B3-type GaN with cation-site occupancies of 16.7% Ca and 16.7% Hf, stress-free, one quasi-random Ga32Ca8Hf8N48 cell / r2SCAN (remark: not checked against measurements) / a: 4.695 Å
layered hexagonal GaN alloyed with Er (41.7% of the cation sublattice), flat layers imposed, stress-free, one quasi-random Ga28Er20N48 cell / PBEsol (remark: not checked against measurements) / a: 3.606 Å / lattice constant c: 4.728 Å
orthorhombic Pca2_1 Hf<sub>0.5</sub>Zr<sub>0.5</sub>O<sub>2</sub> with Al and Si on 6.25% and 3.12% of the cation sites and compensating V_O on 1.56% of the O sites, stress-free, one quasi-random Zr15Hf14Al2SiO63 cell / LDA (remark: not checked against measurements; the polar phase is strongly distorted) / a: 5.180 Å / b-axis lattice parameter: 4.952 Å / lattice constant c: 4.995 Å
rock-salt GaN co-doped with 12.5 at.% Zn and 12.5 at.% Ti (cation basis), stress-free, one quasi-random Ga36Zn6Ti6N48 cell / r2SCAN (remark: not checked against measurements) / a: 4.242 Å